Simulation summary

Task: estimate the PBEsol result for a (001) slab of tetragonal VSn (#139) (thickness t = 22.3 Å).
Answer: E_surf 0.7 J/m2